a-SiO2 surface at a coverage of 4.1 OH/nm², band of the bend of CH bonded to two C and Hf (the 6th highest in wavenumber of 6 such; 3 modes per cell) at the reacting site after the step O-H* + O-Hf(C5H5)(NMe2)2* → (O)2Hf(C5H5)(NMe2)* + HNMe2 (earlier: HfCp(NMe2)3 binds at O-H and loses NMe2 as HNMe2), A_cell = 1.5 nm² by GGA-PBEsol (remark: not checked against measurements; one small patch, and a learned potential made the glass; the product may have lower forms) -> IR intensity per cell with the field normal to the surface 78 km/mol
adlayer of atomic Si on Si-terminated tetragonal WSi2(112), lateral cell area: 1.24 nm² by r2SCAN+rVV10//rev-vdW-DF2 (remark: not checked against measurements; the surface itself rearranges; lies above a mixture of thinner and denser layers in rev-vdW-DF2) -> average formation energy per adsorbed species at 9.6 per square nanometre, relative to SiH4 and H2 in the gas phase 0.09 eV
the gas-phase dissociative ionization e⁻ + AuF3 → AuF2⁺ + F + 2 e⁻ by CCSD(T)//ωB97X-D3(BJ) (remark: not checked against measurements) -> E_th (thermochemical, 0 K) 13.97 eV
silicon (Si), Fe(i), charge 0, spin 1, about Td symmetry, nucleus: Fe with 10 Si at 2.39 to 2.74 Å, part of the defect and with the most spin by HSE06 hybrid DFT -> N↑ − N↓ in the atom's Voronoi cell 2.316 electrons, N_s↑ − N_s↓ in the atom's PAW sphere 0.011 electrons, PAW-sphere p spin population of the atom 0.009 electrons, atomic d spin population ρ_d (PAW sphere) 2.303 electrons
platinum (Pt) (Fm-3m), {100}-microfaceted close-packed step (A step) on the (111) surface, obtained from the unreconstructed stepped (557) surface with single-layer steps and 13.6 Å terraces by GGA-PBEsol -> decrease in step formation energy per step period upon structural relaxation 232 meV, additional missing neighbours per period along the step compared with the terraces (within 3.32 Å) 2, step-edge repeat length 2.77 Å, ledge height 2.26 Å
a free-standing (110) film of 6 cation layers cut from tetragonal (P42/nmc) HfO2, indexed on a 3.6 × 3.6 × 5.2 Å cell, with 1 × (O added as a peroxide) on each face per 26 Å² cell by r2SCAN+rVV10 (remark: not checked against measurements) -> energy of the parent bulk crystal relative to the bulk monoclinic (P21/c) phase 127.8 meV per cation
MoSi2 (I4/mmm), free-standing 0.78 nm thick (001) film, 6 atomic layers, both faces Si-terminated and cut 1.29 Å above the next Mo layer, 300 K, current along [110] by PBEsol + non-self-consistent spin-orbit coupling on rescaled r2SCAN geometries (remark: not checked against measurements; very sensitive to the Fermi level) -> ballistic conductance per unit width G/W 3.76 G₀/nm, area-normalized ballistic conductance 0.374 ×10¹⁵ S/m², specific ballistic conductance (G/A) divided by its bulk value 3.09, conductivity normalised by its bulk value at the same constant τ 2.34
SiMe3(OMe) adsorbed on bare TiN(100), coverage 0.86 × 10¹⁴ cm⁻², molecular state by vdW-DF2 -> closest bonding distance of adsorbate O to surface Ti 2.55 Å
LaBi (Fm-3m), r2SCAN structure by LAK (remark: without dispersion, so weakly bound layers or chains may lie too far apart; its Fermi surface is small, so slight doping could change this greatly) -> average Fermi velocity 5.04 ×10⁵ m/s
clean ruthenium (0001) surface, reaction Hf(NO3)4 → HfN4O12* (with its ring open) at a full inhibitor layer of (dimethylamino)trimethylsilane (bound by SiMe3(NMe2) → SiC5H14N* + ½ H2; 1.9 per nm²), less one molecule per cell,, slab cell with a surface area of 1.57 nm² by rev-vdW-DF2//r2SCAN+rVV10 (remark: not checked against measurements; other bonds change too) -> reaction energy from the separated reactants to the adsorbed products -9.14 eV
[Pd(H2O)4]²⁺ + NH3 ⇌ [Pd(NH3)(H2O)3]²⁺ + H2O in water by LC-ωPBE-D3(BJ)/SMD//B3LYP-D4 with no outer waters (remark: the same calculation in ωB97M-V/SMD missed its lab check; the method's mean absolute error on like measurements is 8.8 log units) -> log K for binding at 25 °C 15.9
zinc blende GaN with Ca on 6.25% of the cation sites and compensating vacancies on 2.08% of the N sites, stress-free, one quasi-random Ga45Ca3N47 cell by DFT-LDA (remark: not checked against measurements) -> unit-cell dimension a 4.497 Å
CH3CH(CH3)NC(CH3)NC(CH2)CH2(a) → CH3CH(CH2)NC(CH3)NC(CH2)CH2(a) + H(a) on the Cu(111) facet by r2SCAN+rVV10//rev-vdW-DF2 (remark: not checked against measurements) -> surface reaction energy ΔE, each adsorbate in its own cell 0.64 eV
reaction SiF2N(CH3)2* → N(CH3)2* + SiF2* on Ru/Si-terminated CsCl-type RuSi(110) by rev-vdW-DF2 (remark: not checked against measurements) -> surface reaction energy ΔE, each adsorbate in its own cell 0.87 eV
a-In–Ga–Zn–O with cation ratio In:Ga:Zn = 1:4:1, O atom (bonded to 1 In and 2 Ga; 3.85 Å from the defect) at interstitial H (charge -1; as H on metal; nearest metals Ga at 1.6 Å, Zn at 2.5 Å, Ga at 2.7 Å, In at 2.9 Å and In at 3.3 Å) by HSE06 on r2SCAN geometries (remark: such values missed their lab check; a learned potential made the glass; usually not the lowest form at this charge) -> electric quadrupole coupling constant C_Q of the O-17 nucleus 5.81 MHz
the reaction CH3CH2CH2* → CH3CHCH2* + H* on Al-terminated Al3Ta(110) by optB88-vdW//rev-vdW-DF2 (remark: the same calculation in rev-vdW-DF2 missed its lab check) -> activation energy (E_a) relative to the adsorbed reactant state 1.08 eV
aqueous Y(OH)F(H2O)-OY(OH)2(H2O) + HF + H3O⁺ reaction (Y–O cleavage, Y2O3 cluster model), via initial addition of the incoming ligand to the metal, 1 M etchant as a preformed complex, 3 added explicit waters by r2SCAN-D4/SMD//B3LYP-D4 (remark: this method missed its lab check; in ωB97M-V/SMD it lies below a neighboring minimum, so is no barrier from that side; includes the metal's uptake of water; the metal may hold too few waters; forms with a further bridge, which can be much lower, were left out) -> Gibbs energy of the Y–O cleavage transition state (TS2) at 25 °C measured from the reactants at infinite separation -178.8 kJ mol⁻¹
amorphous In-Zn oxide (In:Zn = 1:1), O vacancy holding two H (charge +1; as two H on metals; the missing O was bonded to 2 In and 1 Zn; nearest metals Zn at 1.8 Å, In at 2.1 Å, In at 2.2 Å, In at 3.2 Å and In at 3.4 Å) by r2SCAN meta-GGA (remark: not checked against measurements; a learned potential made the glass; the structure isn't a minimum in HSE06; this form is never the stable one in HSE06) -> In, Ga and H hyperfine-induced ESR width (SD of the full spectrum about its centre) 14.1 mT, residual In, Ga and H hyperfine-induced ESR width without the dominant nucleus (SD of the full spectrum about its centre) 10.5 mT, spin participation number divided by the number of atoms in the cell (N ≈ 160) 0.090
self-trapped holes (a peroxide at charge +2) in amorphous In2O3, on atoms within a few Å of an O site at the top of the valence band, originally bonded to In at 2.09 Å, In at 2.15 Å, In at 2.25 Å, Fermi level at the conduction band minimum, against the perfect film by HSE06 hybrid DFT (remark: a learned potential made the glass; not checked against measurements, and a related check on crystals missed; one site in one model) -> defect formation energy, q = +2 2.08 eV
missing oxygen atom in amorphous In-Ga-Zn oxide with In, Ga and Zn in the atomic ratio 2:1:2, average of 4 sites, O surrounded by 2 In + 1 Zn, Fermi level set to the CBM, referenced to ½O2 by HSE06 hybrid DFT (remark: a learned potential made the glass; not checked against measurements) -> defect formation energy, q = +2 2.83 eV
bare rutile-phase TiO2 (110) substrate, Cl atom (in Cl3Hf; bonded to Hf) of the adsorbed product of the step HfCl4 → HfCl3* + Cl*, areal coverage of 0.87 per square nanometer by r2SCAN ΔSCF on r2SCAN+rVV10 geometries (remark: not checked against measurements; the product may have lower forms) -> Cl 2p3/2 binding energy shift relative to Cl bonded to Hf in gas-phase HfCl4 -1.81 eV, initial-state Cl 2p3/2 chemical shift referenced to Hf-bonded Cl in the free HfCl4 molecule -0.60 eV, screening term in ΔE_B(Cl 2p3/2) relative to Hf-bound Cl in HfCl4(g) -1.21 eV
an isolated pair of neutral O and Tl atoms, lowest electronic state found, relative to the separate atoms by scalar-relativistic CCSD(T) (remark: not checked against measurements; lacks spin-orbit coupling, which matters here) -> interaction energy at a separation of 0.8 Å 196.8 eV, interaction energy at a separation of 0.9 Å 120.8 eV, interaction energy at a separation of 1 Å 74.75 eV, interaction energy at a separation of 1.1 Å 45.34 eV, interaction energy at a separation of 1.2 Å 26.52 eV, interaction energy at a separation of 1.3 Å 14.56 eV
Al0.75Sc0.25N with 16.7% cation-site Y doping in the layered-hexagonal (h-BN-type) phase, layers held planar, Al28Sc12Y8N48 SQS supercell, one configuration, coherent with wurtzite (0001) at +3% biaxial strain by r2SCAN+rVV10 (remark: not checked against measurements) -> energy relative to the wz film 100.4 meV per formula unit
transition state in the aqueous oxidation of the Si-Si bond of SiH(SiH3)2-SiH3 (a cluster model of silicon) by H2O2 with H3O⁺, 3 further explicit waters, etchant at 1 mol/L, its parts already together, one-step oxidation; at this point: 2 Si-O bonds form, Si-Si breaks, O-O breaks and 2 H transfers by B3LYP-D4/C-PCM -> length of the Si–Si bond to the leaving group 2.458 Å, magnitude of the imaginary vibrational frequency 610 1/cm, Si-O distance (forming bond) 2.632 Å, angle between the incoming and leaving groups at the reaction center 50 deg
clean (110)-oriented RuAl surface, surface Ru atom (bonded to 6 Al and 4 Ru, and to N of the adsorbate; 0.2 Å above the adsorbate-free surface's top heavy atom; one of 2 alike) beside intact adsorbed SiH(NMe2)3, areal coverage of 1.00 per square nanometer by r2SCAN ΔSCF on r2SCAN+rVV10 geometries (remark: its lab check passed, but had no case like this; its calibration, in a metal, may not carry over; at best metastable, as a reacted form is lower) -> Ru 3d5/2 binding energy (referenced to the Fermi level, calibrated to one measured line) 278.83 eV
low-density non-crystalline InGaZnO4 (mass density 5.53 g/cm³), O atom (bonded to 1 Ga and 2 Zn; 2.59 Å from the defect) at an O vacancy (charge 0; the missing O was bonded to 1 In, 1 Ga and 1 Zn; nearest metals Ga at 1.6 Å, In at 1.8 Å, Zn at 1.9 Å, Zn at 3.1 Å and Zn at 3.1 Å) by LAK on r2SCAN geometries (remark: such values missed their lab check; a learned potential made the glass; includes a lasting rearrangement of the glass) -> electric quadrupole coupling constant C_Q of the O-17 nucleus 4.53 MHz
a-In–Ga–Zn–O with cation ratio In:Ga:Zn = 1:3:6, Ga atom (neighbours O at 1.80, 1.89 and 1.89 Å; H at 1.60 Å; nearest metal Zn at 3.04 Å; 1.6 Å from the defect) at an O vacancy holding two H (charge +2; as one H on metal and a hydroxyl; the missing O was bonded to 1 Ga and 3 Zn; nearest metals Ga at 1.7 Å, Zn at 2.0 Å, Zn at 2.1 Å, Zn at 2.4 Å and Ga at 3.3 Å) by r2SCAN ΔSCF (remark: not checked against measurements; a learned potential made the glass; includes a lasting rearrangement of the glass; without the cell's charged background, about 0.2 eV higher per unit of positive charge) -> Ga 2p core-level binding energy shift relative to the Ga average in the defect-free film 0.67 eV
SiClF3* ⟶ SiF3* + Cl* at the Si-terminated (011) facet of IrSi (lattice constants b < a < c) by harmonic transition-state theory on RPBE//rev-vdW-DF2 (remark: the reactant is unbound in this method, so this means little) -> decadic logarithm of the forward rate coefficient in s⁻¹ at 200 °C 2.7, decadic logarithm of the forward rate coefficient in s⁻¹ at 300 °C 4.3, decadic logarithm of the forward rate coefficient in s⁻¹ at 400 °C 5.4
Cp adsorbed on Si-terminated NiSi2(111) by RPBE//rev-vdW-DF2 (remark: the same calculation in rev-vdW-DF2 missed its lab check) -> formation energy ΔE_f with respect to gaseous CH4 and H2 6.52 eV
gaseous GaMeCl2, name: dichloro(methyl)gallium by binary-encounter-Bethe (BEB) theory on Hartree-Fock orbitals with an ωB97M-V threshold (remark: not checked against measurements) -> ⟨σ_ion v⟩ for Maxwellian electrons at kT_e = 2 eV 1.7e-16 m³/s, ⟨σ_ion v⟩ for Maxwellian electrons at kT_e = 3 eV 1.8e-15 m³/s, ⟨σ_ion v⟩ for Maxwellian electrons at kT_e = 5 eV 1.4e-14 m³/s, ⟨σ_ion v⟩ for Maxwellian electrons at kT_e = 10 eV 7.7e-14 m³/s
a-In–Ga–Zn–O with cation ratio In:Ga:Zn = 4:1:1, In atom (neighbours O at 2.06, 2.11, 2.16, 2.16 and 2.32 Å; nearest metal In at 3.08 Å; 2.2 Å from the defect) at an O vacancy (charge +1; the missing O was bonded to 3 In and 1 Zn; nearest metals In at 2.2 Å, In at 2.3 Å, Zn at 2.6 Å, In at 2.6 Å and Ga at 3.3 Å) by LAK on r2SCAN geometries (remark: not checked against measurements; a learned potential made the glass; it may ionize in a larger cell; the isotropic part lacks core polarization; this form is never the stable one in HSE06) -> a_iso(¹¹⁵In) 645 MHz, smallest-magnitude eigenvalue of the In-115 hyperfine matrix 618 MHz, intermediate-magnitude principal value of the ¹¹⁵In hyperfine tensor 619 MHz, principal value of A(¹¹⁵In) with the largest magnitude 698 MHz
C2/m β-Ga2O3 with 4.17% Zr-for-Ga substitution (1.6×10²¹ dopants per cm³), ordered neutral dopants, site CN = 6 (O neighbors), undoped-host lattice (r2SCAN), site sym. m, w/o SOC by r2SCAN meta-GGA (remark: not checked against measurements) -> E_F − E_C (rigid-band approximation, undoped host at the same electron concentration) 1.358 eV, electronic density of states at E_F from the undoped band structure, rigidly filled with the same number of conduction electrons 2.3e+21 per eV per cm³